When BeAg₂SiO₄ in Pc, no. 7 is calculated with GGA-PBEsol, the average distance from the Ag site to its 4 nearest neighbors is 2.385 Å.

When ordered AgAlSe₁.₅Te₀.₅ in C2, no. 5 is calculated with GGA-PBE, the average distance from the Ag site to its 4 nearest neighbors is 2.714 Å.